formula	system	functional	remark	ΔE_seg for the lowest-energy segregation site, bulk RhAl substitutional reference (negative = attractive) [eV]
substitutional S at the Al site of the Σ5 (310)[001] symmetric tilt grain boundary in CsCl-type RhAl	one solute atom per 0.84 nm²	RPBE	not checked against measurements	-1.67